Formula, Case, Theory, Remark, Result
α-cristobalite SiO₂(101) with a single-silanol density of 4.9 nm⁻², "band of the O-H stretch of weakly hydrogen-bonded OH bonded to Si (the lower in wavenumber of 2 such; 2 modes per cell) at the reacting site before the step O-H* + SiMe3(NC4H8) → O-SiMe2(NC4H8)* + CH4, slab model with a cell area of 1.6 nm²", PBEsol, "not checked against measurements; rough, from few k-points", "integrated IR absorption intensity per cell, summed over both in-plane polarisations 1100 km/mol"
"Si(100)-p(2×2) (clean, buckled dimers)", "band of the bend of CH bonded to two C and Hf (the 5th highest in wavenumber of 6 such; 2 modes per cell) at the reacting site after the step HfCp(NMe2)3 → Hf(C5H5)(NMe2)2* + NMe2*, slab model with a cell area of 1.2 nm²", PBEsol, "not checked against measurements; the product may have lower forms; rough, from few k-points", "integrated IR absorption intensity per cell, summed over both in-plane polarisations 73 km/mol"
"NH₂/NH-terminated β-Si₃N₄(0001) (6.0 NH₂ nm⁻², 6.0 NH nm⁻²)", "band of the Si-N stretch of NH2 bonded to Si (the higher in wavenumber of 2 such; 2 modes per cell) at the reacting site after the step N-H* + Hf(NMe2)4 → N-Hf(NMe2)3* + HNMe2, slab model with a cell area of 1.5 nm²", r2SCAN+rVV10, not checked against measurements; the product may have lower forms, per-cell infrared absorption intensity for light polarized normal to the surface 19 km/mol
amorphous InGaZnO₄ with 6.9 OH/nm², "band of the torsion of CH3 bonded to C (2 modes per cell) at the reacting site before the step O-H* + O-SiH2(NHtBu)* → (O)2SiH2* + tBuNH2 (earlier: SiH2(NHtBu)2 binds at O-H and loses NHtBu as tBuNH2), slab model with a cell area of 1.2 nm²", PBEsol, "not checked against measurements; one small patch, and a learned potential made the glass; rough, from few k-points", "integrated IR absorption intensity per cell, summed over both in-plane polarisations 11 km/mol"
"hydroxylated α-Al2O3(0001), with 15.3 bridging OH per nm²", "band of the rock of CH2 bonded to C and Ru (mixed with the twist of CH2 bonded to C and Ru; rock of CH3 bonded to C; the highest in wavenumber of 3 such; one mode per cell) at the reacting site after the step Ru(dmbd)(CO)3 → Ru(dmbd)(CO)2* + CO (dmbd = 2,3-dimethylbutadiene), 1.4 nm² cell", rev-vdW-DF2, not checked against measurements; the product may have lower forms, per-cell infrared absorption intensity for light polarized normal to the surface 0.0 km/mol